First-principles data

[r²SCAN ΔSCF on r²SCAN+rVV10 geometries] fluorinated wurtzite ZnO(10-10), with 11.9 F per nm², surface Zn atom (bonded to O and 2 F, and to N of the adsorbate; 0.2 Å below the adsorbate-free surface's top heavy atom) beside intact adsorbed SiMe2(NMe2)2, coverage 0.75 per nm² (remark: its lab check passed, but had no case like this; the surface is metastable, as it has a lower form; a bond of the surface opens): ΔEB(Zn 2p3/2) relative to the substrate line = -0.05 eV, Zn 2p3/2 initial-state shift vs. the substrate line = -0.58 eV, core-hole screening contribution to the Zn 2p3/2 BE shift relative to the substrate signal = 0.53 eV